[r²SCAN+rVV10] ScCrTaO7 (P2_1/c): magnetic moment = 0.00 μB per atom
[DFT-r2SCAN] Cr4B (P4/mcc): heat of formation = 0.27 eV per atom
[DFT-r2SCAN] CrFeCoAl (P4/nmm): cell volume per atom = 12.0 Å³/atom
[DFT-HSE06] HfCuAsSe (P3m1): theoretical direct band gap = 1.12 eV, theoretical band gap with SOC = 0.32 eV
[DFT-r2SCAN] Sc2IrO5 (P1): heat of formation = -2.67 eV per atom
[DFT-r2SCAN] PtSe (R-3m): magnetic moment = 0.00 μB per atom
[DFT-HSE06] NH4CrCl3 (Cc): theoretical energy band gap = 2.43 eV
[DFT-r2SCAN] Ba3ScInN4 (P2_1/m): largest atomic magnetic moment = 0.25 μ_B, magnetization = 0.00 T, spin polarization ratio at the Fermi energy (absolute value) = 0.00 %, energy advantage of parallel spin alignment over the best alternative arrangement = -32 meV per magnetic atom
[r²SCAN+rVV10] CuMgNiCoSe4 (P3m1): cell volume per atom = 17.5 Å³/atom
[r²SCAN+DMFT at 600 K with a fixed double counting, paramagnetic] ZrNb5C6 (C2/m): gap in the paramagnetic DMFT spectral function = 0.0 eV, mass enhancement m*/m from DFT+DMFT = 1.05, linear specific-heat coefficient γ (DMFT, per f.u.) = 10.3 mJ/(mol K²), maximum root-mean-square z component of the instantaneous local moment in DMFT = 1.64 μ_B, largest dynamically screened local magnetic moment along a single axis in the paramagnetic phase (DMFT) = 0.05 μ_B
[a photovoltaic cell's simulation (drift-diffusion, with HSE06's gap and AMSET on r²SCAN's bands)] chalcopyrite magnesium germanium diphosphide, light: 520, lifetime: 1, gap: HSE06, bands: semilocal: η_PV (520 nm laser illumination) = 3.1 %, V_oc under 520 nm laser irradiation = 1.42 V, short-circuit responsivity under a 520 nm laser = 30 mA/W, fill factor under 520 nm laser illumination = 72 %
[r²SCAN+rVV10] CoGaNbS5 (P-3m1) (remark: the magnetic order is undecided): largest atomic magnetic moment = 0.37 μ_B, magnetization = 0.05 T, spin polarization ratio at the Fermi energy (absolute value) = 73 %, energy advantage of parallel spin alignment over the best alternative arrangement = 0.0 meV per magnetic atom
[r²SCAN+DMFT at 600 K with a fixed double counting] LiYCo2Al2 (Imm2), double counting: fixed, bands: r2scan, kelvin: 600: spectral weight on magnetic ions normalised to the total at the poorer edge of the DMFT energy gap, assigned 0 if there is no gap or a broad band sets it = 0.00 %
[DFT-r2SCAN] FeCo3 (P4/mmm): G = 108 GPa, Young modulus = 275 GPa
[DFT-r2SCAN] Mg4HfN4 (C2/m), non-spin-polarized: heat of formation = -1.16 eV per atom
[r²SCAN+U] NiRuTaO6 (Cmmm): magnetic moment = 0.00 μB per atom
[r²SCAN+rVV10] CsInTe2 (I4/mcm): bulk modulus B_0 = 19 GPa
[DFT-PBEsol] rock-salt germanium monoselenide: heat of formation = -0.24 eV per atom; vs lab value: GeSe (Pnma): formation enthalpy -50.3 kJ/mol (298.15 K, fluorine combustion calorimetry)
[DFT-r2SCAN] Mn3Fe13 (Amm2): calculated density = 7.65 g/cm3, energy relative to competing phases = 76 meV atom⁻¹, crystal binding energy relative to isolated atoms = 4.32 eV per atom, DOS(E_F) = 0.73 per eV per atom
[DFT-r2SCAN] Nb4Fe4Ge3Si4 (I4/mmm): largest atomic magnetic moment = 1.91 μ_B, magnetization = 0.00 T, spin polarization ratio at the Fermi energy (absolute value) = 0.00 %, energy advantage of parallel spin alignment over the best alternative arrangement = -43 meV per magnetic atom
[r²SCAN+U] SrCu2PdO4 (Ama2): bulk modulus B_0 = 159 GPa
[r²SCAN+U] ZrV2O6 (Pca21): calculated density = 5.18 g/cm3, energy relative to competing phases = 16 meV atom⁻¹
[DFT-r2SCAN] Fe3Ni2Si3 (P6_3/mcm): G = 86 GPa, Young modulus = 225 GPa
[DFT-r2SCAN] SrSn2 (R-3m): bulk modulus B_0 = 39 GPa